DFT results

Q: What does r2SCAN+D4 give for GaGeBr5 (#2)?
A: The density is 3.98 g cm⁻³ and the energy relative to competing phases is -4 meV/atom.

Q: What does r²SCAN give for HfIr3B4 (#176)?
A: The heat of formation is -0.6 eV/atom.

Task: estimate the r2SCAN+U result for CoB2O4 (Pc).
Answer: maximum magnetic moment on an individual atom 2.53 μB, magnetization 0.00 T and energetic preference for ferromagnetism over the lowest-lying alternative ordering -7.8 meV per magnetic atom

Q: What does GGA-PBE give for Si9H (#166)?
A: The heat of formation is 0.0 eV/atom.

Q: What does r2SCAN+D4 give for PCl9 (#44)?
A: The density is 2.10 g cm⁻³ and the energy relative to competing phases is 1 meV/atom.

Q: What does r²SCAN give for V6ReSb (#200)?
A: The net magnetization is 0.0 Bohr magnetons per atom.

Task: estimate the r2SCAN+rVV10 result for NaPd2AlO6 (#5).
Answer: bulk modulus B0 71 GPa

Q: What does r²SCAN give for CsLu3F10 (#187)?
A: The mean atomic volume is 17 Å³/atom.

Task: estimate the r²SCAN result for UAu2Bi2 (P-3m1) (remark: the magnetic order is undecided).
Answer: maximum magnetic moment on an individual atom 2.57 μB, magnetization 0.25 T, absolute spin polarisation at the Fermi level 21 % and energetic preference for ferromagnetism over the lowest-lying alternative ordering 3 meV per magnetic atom

Q: What does r²SCAN give for Ca2Cu2ZnSi3 (#38)?
A: The net magnetization is 0.0 Bohr magnetons per atom.

Task: estimate the GGA-PBE result for Lu2Fe15Al2 (#166).
Answer: density 8.30 g cm⁻³, energy relative to competing phases 29 meV/atom, cohesive energy Ec 4.78 eV/atom and N(EF) 0.93 per eV per atom

Task: estimate the r²SCAN result for Y5Mg (R32).
Answer: net magnetization 0.6 Bohr magnetons per atom

Task: estimate the r²SCAN result for Cs2Cu2TiSe4 (#132).
Answer: net magnetization 0.0 Bohr magnetons per atom

Q: What does r2SCAN+rVV10 give for ScCo2P (Fm-3m)?
A: The mean atomic volume is 12 Å³/atom.

Q: What does r²SCAN give for KZn2P2 (#139)?
A: The net magnetization is 0.0 Bohr magnetons per atom.

Q: What does r²SCAN give for MoNiB (Pnma)?
A: The shear modulus G is 163.5 GPa and the Young's modulus E is 417 GPa.

Task: estimate the r²SCAN result for MnRuRhSb (#216).
Answer: mean atomic volume 15 Å³/atom

Q: What does r2SCAN+rVV10 give for AgHgOI (P21/c)?
A: The calculated band gap Eg is 0.8 eV.

Q: What does r²SCAN give for CuMn2Cr2O8 (Imm2) (remark: the magnetic order is undecided)?
A: The maximum magnetic moment on an individual atom is 2.59 μB, the magnetization is 0.93 T and the energetic preference for ferromagnetism over the lowest-lying alternative ordering is 0.0 meV per magnetic atom.

Task: estimate the diffusion Monte Carlo on cohesion (with LDA's fixed nodes, against r2SCAN) result for LiBC (#194).
Answer: DMC correction to the cohesive energy -0.07 eV/atom

Task: estimate the r2SCAN+rVV10 result for FrRbI2 (#166).
Answer: calculated band gap Eg 4.2 eV

Task: estimate the r2SCAN+rVV10 result for Mg7Fe4O8(OH)10 (#156).
Answer: heat of formation -1.9 eV/atom

Q: What does r2SCAN+rVV10 give for Cs2LiAcCl6 (#225)?
A: The mean atomic volume is 31 Å³/atom.

Q: What does linear response in PBEsol give for AgO (P42/mmc)?
A: The electron-phonon coupling constant λ is 0.75.